Calculated properties

At the optB88-vdW//rev-vdW-DF2 level, scission of surface-bound CH<sub>2</sub>C(C)CCCH into surface-bound CH<sub>2</sub>C(C)C and CHC on Ru(10-15) (remark: not checked against measurements) shows a surface reaction energy ΔE, each adsorbate in its own cell of -0.63 eV.
At the rev-vdW-DF2 level, scission of surface-bound CHCCHCC into surface-bound CHCCH and C2 on Mo(110) (remark: not checked against measurements) shows a surface reaction energy ΔE, each adsorbate in its own cell of -0.47 eV.